r2SCAN+rVV10 gives CdCuHgInS4 (I-4, #82) a formation energy with respect to competing phases of 11 meV atom⁻¹ and a cohesive energy per atom of 3.21 eV/atom. r²SCAN gives Ni3InGa2 intermetallic (P6/mmm, #191) a formation energy with respect to competing phases of -1 meV atom⁻¹ and a N(EF) of 0.45 per eV per atom. r²SCAN predicts that Ti5Si3 (I4/mcm) has a formation energy with respect to competing phases of 27 meV atom⁻¹ and a N(EF) of 0.58 per eV per atom. r2SCAN+rVV10 predicts that the strontium protactinium phosphide Sr2PaP3 (Immm, #71) has a formation energy with respect to competing phases of 49 meV atom⁻¹. r²SCAN gives the tantalum vanadium chromium carbide Ta3V2CrC (Fd-3m, #227) (remark: with spin-orbit coupling) a formation energy with respect to competing phases of 61 meV atom⁻¹. r²SCAN predicts that AcCd2 (Imma) has a formation energy with respect to competing phases of -44 meV atom⁻¹ and a N(EF) of 0.94 per eV per atom. r²SCAN gives the beryllium phosphide Be3P2 (Ibam, #72) a formation energy with respect to competing phases of 21 meV atom⁻¹. r²SCAN gives the bismuth scandium sulfide BiScS3 (R3m, #160) (remark: with spin-orbit coupling) a formation energy with respect to competing phases of 72 meV atom⁻¹. r2SCAN+U predicts that the calcium vanadium oxide Ca2V2O7 (P-1, #2) has a formation energy with respect to competing phases of 14 meV atom⁻¹. r2SCAN+U gives the cesium iron oxide CsFeO2 (I-42d, #122) a formation energy with respect to competing phases of -107 meV atom⁻¹. HSE06 gives the lead zirconium titanium oxide Pb4Zr3TiO12 (R3m, #160) (remark: with spin-orbit coupling) a formation energy with respect to competing phases of 55 meV atom⁻¹. r2SCANh predicts that O14SeSi4Sm8Te5 (I4_1/amd, #141) has a formation energy with respect to competing phases of 37 meV atom⁻¹.